DFT results

Q: What does r2SCAN+rVV10 give for HF adsorbed on bare β-Si3N4(10-10) (coverage 0.76 per nm², intact) (remark: at best metastable, as a reacted form is lower in r2SCAN+rVV10)?
A: The length of the shortest adsorbate-to-surface F-Si bond is 1.99 Å and the largest-magnitude change in F-H bond length on adsorption (signed) is 0.025 Å.

Task: estimate the harmonic transition-state theory on RPBE//rev-vdW-DF2 result for bond cleavage in Ta(NH₂)Br₃* yielding Ta(NH₂)Br₂* + Br* on ε-TaN(101̄1) terminated by N atoms (remark: no saddle, as the path falls straight to the products).
Answer: 200 °C forward rate constant, log10(k/s⁻¹) 13.0, 300 °C forward rate constant, log10(k/s⁻¹) 13.1, 400 °C forward rate constant, log10(k/s⁻¹) 13.1 and log₁₀(k_−1/s⁻¹), reverse step, per site with θ = 1 for each reacting adsorbate, T = 300 °C 5.3

Task: estimate the HSE06 ΔSCF on r2SCAN+rVV10 geometries result for a surface O atom (bonded to 2 Hf, and to Si of the adsorbate; accepting an H bond from O; 0.1 Å below the adsorbate-free surface's top heavy atom) beside reacted SiMe3Cl (split into C3H9Si (on O) and Cl (on Hf)) on surface-hydroxylated m-HfO₂(001) (7.6 OH_br/nm²) (θ = 0.95 nm⁻²) (remark: its lab check passed, but had no case like this; other products may be lower).
Answer: O 1s core ionization energy (relative to the vacuum level of the surface with no adsorbate, calibrated using one experimental peak) 536.23 eV and ΔEB(O 1s) relative to the substrate line 0.92 eV

Task: estimate the LAK on r2SCAN geometries result for the 28 Ga atoms in amorphous In-Ga-Zn-O (In:Ga:Zn = 2:2:1) (quenched structure 2, no defects) (remark: such values missed their lab check; a learned potential made the glass).
Answer: average absolute nuclear quadrupole coupling constant C_Q of ⁷¹Ga across all sites 15.8 MHz, average magnitude of C_Q(⁷¹Ga) for the 21 Ga atoms bonded to 4 O 16.7 MHz and average magnitude of C_Q(⁷¹Ga) for the 7 Ga atoms bonded to 5 O 13.3 MHz

Q: What does rev-vdW-DF2//r2SCAN+rVV10 give for the reaction [C4H9S]* + WF6 → F* + [C4H9S]WF5 at a full inhibitor layer of butanethiol (bound by BuSH → C4H9S* + ½ H2; 5.6 per nm²), less one molecule per cell, on bare TiN(100) (1.78 nm² cell) (remark: not checked against measurements; an unconfirmed saddle; the reference layer relaxed to a lower form)?
A: The energy of the transition state with respect to the separated reactants is 0.27 eV and the Ea from the adsorbed state is 0.74 eV.

Q: What does HISS give for a Zn interstitial defect in zinc blende Si₀.₅Ge₀.₅ (chemically ordered alloy, total spin moment of 0 μ_B in the +2 charge state and 1 μ_B in the +1 charge state) (remark: such barriers missed their lab check, and real ones can be far lower)?
A: The classical barrier to hole trapping by the defect in charge state +1, from configuration-coordinate curves is 1.47 eV and the Marcus hole-capture barrier, q = +1 is 1.83 eV.

Task: estimate the DD-RSH-CAM result for P on Al's site in α-Al2O3 (R-3c).
Answer: shortest P–O separation, defect charge +2 1.67 Å, Δr(P) from the lattice site, q = +2 0.11 Å, shortest P–O separation, defect charge 0 1.67 Å, Δr(P) from the lattice site, q = 0 0.33 Å, shortest P–O separation, defect charge -2 1.92 Å and Δr(P) from the lattice site, q = -2 0.88 Å

Task: estimate the HSE06 result for the O self-interstitial in bixbyite In₂O₃ (spin-1/2 center with charge -1 and roughly C1 symmetry) (remark: this charge is never the stable one).
Answer: net spin magnetization summed over all In sites -0.02 electrons and net spin magnetization summed over all O sites 1.02 electrons